DFT results

r²SCAN+rVV10 run on α-cristobalite SiO₂(101) surface with 4.9 NH₂/nm², band of the Si-N stretch of NH bonded to Hf and Si (mixed with the motion of the slab's own bonds; one mode per cell) at the reacting site after the step N-H* + HfCl4 → N-HfCl3* + HCl, 1.6 nm² supercell (remark: not checked against measurements; one of several forms of this termination; the product may have lower forms) finished: IR intensity per cell with the field normal to the surface = 120 km/mol
r²SCAN+rVV10 run on H/Si(001)-(2×1) (fully covered apart from the reacting sites), band of the Ge-H stretch of GeH2 bonded to two Si (the higher in wavenumber of 2 such; one mode per cell) at the reacting site before the step Cl* + H* → HCl(g) (with both atoms from the first of two neighbouring top atoms that aren't dimerised (SiH-Cl and GeH-H); each site atom also has an outer H), 2.4 nm² supercell (remark: not checked against measurements; this method's intensities are noisy on Si and Ge, and weak ones by twofold or more) finished: IR intensity per cell with the field normal to the surface = 5.9 km/mol
GGA-PBEsol run on GaN(0001) with three OH and one H₂O per four surface Ga atoms (one adsorbate on each), band of the O-H stretch of hydrogen-bonded OH2 bonded to Ga (the 3rd highest in wavenumber of 5 such; one mode per cell), 1.0 nm² supercell (remark: not checked against measurements; the slab has an unscreened polarization field; rough, from few k-points) finished: IR intensity per cell summed over both in-plane directions = 1700 km/mol
GGA-PBEsol run on AlN(101̄0) passivated with one NH₂ group on every outermost Al and one H atom on every outermost N, band of the antisymmetric Si-C stretch of CH3 bonded to Si (mixed with the rock of CH3 bonded to Si; one mode per cell) at the reacting site after the step N-H* + SiMe3(NMe2) → N-SiMe3* + HNMe2, 0.9 nm² supercell (remark: not checked against measurements; the product may have lower forms) finished: IR intensity per cell with the field normal to the surface = 0.4 km/mol
GGA-PBEsol run on hydroxylated wurtzite ZnO(10-10), with 3.0 terminal OH, 3.0 bridging OH and 3.0 H2O per nm², band of the symmetric O-H stretch of hydrogen-bonded OH2 bonded to Zn (4 modes per cell), 1.3 nm² cell (remark: not checked against measurements; rough, from few k-points) finished: IR intensity per cell summed over both in-plane directions = 9700 km/mol
rev-vdW-DF2 run on hydroxylated α-Al2O3(0001), with 15.3 bridging OH per nm², band of the rock of CH3 bonded to Si (mixed with the antisymmetric Si-C stretch of CH3 bonded to Si; the 3rd highest in wavenumber of 3 such; 2 modes per cell) at the reacting site after the step O-H* + SiMe3(NMe2) → O-SiMe3* + HNMe2, 1.4 nm² cell (remark: not checked against measurements; the product may have lower forms) finished: IR intensity per cell with the field normal to the surface = 14 km/mol
HSE06-D3(BJ) run on (0001)-oriented β-Si₃N₄ with 6.0 NH₂ and 6.0 NH surface species per nm², band of the bend of NH bonded to two Si (the 2nd highest in wavenumber of 3 such; one mode per cell) at the reacting site after the step N-H* + SiMe3Cl → N-SiMe2Cl* + CH4, 1.5 nm² supercell (remark: not checked against measurements; the product may have lower forms) finished: IR intensity per cell with the field normal to the surface = 0.7 km/mol
rev-vdW-DF2 run on Ge(100)-(2×1) with coadsorbed OH and H (one pair per dimer, all OH along one edge of the dimer row), band of the antisymmetric Hf-N stretch of N bonded to two C and Hf (mixed with the rock of CH3 bonded to N; skeletal bend at N bonded to two C and Hf; one mode per cell) at the reacting site after the step O-H* + Hf(NEtMe)4 → O-Hf(NEtMe)3* + HNEtMe, 1.3 nm² supercell (remark: not checked against measurements; the product may have lower forms) finished: IR intensity per cell with the field normal to the surface = 0.2 km/mol
GGA-PBEsol run on H-covered (0001̄) surface of 4H-SiC with steps one bilayer high, band of the Si-H stretch of SiH bonded to three C (one mode per cell) at the reacting site before the step SiH2(g) + H* → SiH3* (at a surface Si atom at a step's edge; with very narrow terraces), 2.6 nm² supercell (remark: not checked against measurements) finished: IR intensity per cell with the field normal to the surface = 5.3 km/mol
GGA-PBEsol run on clean Si0.75Ge0.25(001)-2×1, band of the rock of SiH2 bonded to two Si (mixed with the motion of the slab's own bonds; torsion of SiH2 bonded to Si; the lower in wavenumber of 2 such; one mode per cell) at the reacting site after the step Si2H6(g) → Si2H5* + H* (at the two atoms of one dimer (bare Si and bare Si)), 2.4 nm² supercell (remark: not checked against measurements; the product may have lower forms; less sure, as it couples to atoms that were held) finished: IR intensity per cell with the field normal to the surface = 0.2 km/mol